Simulation summary

an adlayer of CHC on Ru/Si-terminated CsCl-type RuSi(110), 0.97 nm² cell
functional: rev-vdW-DF2
remark: not checked against measurements
average formation energy per adsorbate at a coverage of 1.0 nm⁻², relative to gas-phase CH₄ and H₂: 3.24 eV
average formation energy per adsorbate at a coverage of 2.1 nm⁻², relative to gas-phase CH₄ and H₂: 3.18 eV
average formation energy per adsorbate at a coverage of 4.1 nm⁻², relative to gas-phase CH₄ and H₂: 3.17 eV
average formation energy per adsorbate at a coverage of 5.1 nm⁻², relative to gas-phase CH₄ and H₂: 3.33 eV
average formation energy per adsorbate at a coverage of 6.2 nm⁻², relative to gas-phase CH₄ and H₂: 3.52 eV
average formation energy per adsorbate at a coverage of 7.2 nm⁻², relative to gas-phase CH₄ and H₂: 3.65 eV